First-principles data

Compound & Space group & System & Theory & Result \\
\hline
Al5PAs3Sb & Imm2, No. 44 & (010) surface plane, 6.1 Å thick film & GGA-PBE & mean distance to the closest neighbouring atom 2.465 angstrom; slab thickness between the outermost nuclei 4.926 angstrom; shortest nearest-neighbor distance 2.373 angstrom \\
ZrSnS2Se2 & P2/m, No. 10 & 2D sheet, 3L & PBE+D3(BJ) & mean distance to the closest neighbouring atom 2.613 angstrom; distance between the outermost atomic planes 15.04 angstrom; mean layer spacing 5.901 angstrom \\
Sb4Se3Te3 & Cm, No. 8 & 2D sheet, 2L & r2SCAN+D3(BJ) & mean distance to the closest neighbouring atom 2.908 angstrom; distance between the outermost atomic planes 17.23 angstrom; mean layer spacing 10.10 angstrom \\
HfMoO5 & Pmn21 & (100) surface, 3.8 Å film & GGA-PBEsol & mean distance to the closest neighbouring atom 1.853 angstrom; slab thickness between the outermost nuclei 3.338 angstrom; shortest nearest-neighbor distance 1.736 angstrom \\
PbBrI & P3m1, No. 156 & 2D sheet, 4L & rev-vdW-DF2 & mean distance to the closest neighbouring atom 3.125 angstrom; distance between the outermost atomic planes 23.61 angstrom; mean layer spacing 6.679 angstrom \\
ScAlN2 (scandium aluminum nitride) & R-3m, No. 166 & (10-10) surface plane, 5.3 Å thick film & GGA-PBEsol & mean distance to the closest neighbouring atom 1.901 angstrom; slab thickness between the outermost nuclei 5.823 angstrom; shortest nearest-neighbor distance 1.785 angstrom \\
cobalt monoboride & Pnma, No. 62 & (100) surface plane, 12.7 Å thick film & GGA-PBEsol & mean distance to the closest neighbouring atom 1.937 angstrom; slab thickness between the outermost nuclei 11.68 angstrom; shortest nearest-neighbor distance 1.807 angstrom \\
Ni4GeSi & Pmn21, No. 31 & (100) surface plane, 7.5 Å thick film & GGA-PBEsol & mean distance to the closest neighbouring atom 2.337 angstrom; slab thickness between the outermost nuclei 6.178 angstrom; shortest nearest-neighbor distance 2.273 angstrom \\
As4SO2Se3 & - & 2D sheet & GGA-PBE & mean distance to the closest neighbouring atom 2.226 angstrom; distance between the outermost atomic planes 5.244 angstrom; lattice parameter along the a axis 3.534 angstrom; b-axis lattice constant 9.273 angstrom; average nearest-neighbor distance for sulfur atoms 2.407 angstrom; average nearest-neighbor distance for oxygen atoms 1.862 angstrom \\
Mg3Zn2O5 (magnesium zinc oxide) & Immm, No. 71 & (010) surface plane, 8.6 Å thick film & GGA-PBE & mean distance to the closest neighbouring atom 2.122 angstrom; slab thickness between the outermost nuclei 6.514 angstrom; shortest nearest-neighbor distance 2.093 angstrom \\
alpha-molybdenum digermanide & - & (100) surface plane, 12.6 Å thick film & GGA-PBEsol & mean distance to the closest neighbouring atom 2.574 angstrom; slab thickness between the outermost nuclei 11.62 angstrom; shortest nearest-neighbor distance 2.539 angstrom \\
rock salt magnesia & - & (110) surface plane, 15.0 Å thick film & GGA-PBE & mean distance to the closest neighbouring atom 2.079 angstrom; slab thickness between the outermost nuclei 13.44 angstrom; shortest nearest-neighbor distance 2.020 angstrom \\
Mo3Se2S4 & P1, No. 1 & 2D sheet, 2L & PBE+D3(BJ) & mean distance to the closest neighbouring atom 2.428 angstrom; distance between the outermost atomic planes 9.651 angstrom; mean layer spacing 6.188 angstrom \\
M'-type yttrium tantalate & - & (010) surface plane, 5.5 Å thick film & GGA-PBE & mean distance to the closest neighbouring atom 1.950 angstrom; slab thickness between the outermost nuclei 4.571 angstrom; shortest nearest-neighbor distance 1.841 angstrom \\
In & Fm-3m & (001) surface, 16.8 Å film & GGA-PBE & mean distance to the closest neighbouring atom 3.365 angstrom; slab thickness between the outermost nuclei 14.21 angstrom; shortest nearest-neighbor distance 3.362 angstrom \\
hexagonal indium(III) nitride & - & (10-10) surface plane, 12.4 Å thick film & GGA-PBE & mean distance to the closest neighbouring atom 2.129 angstrom; slab thickness between the outermost nuclei 10.34 angstrom; shortest nearest-neighbor distance 2.057 angstrom \\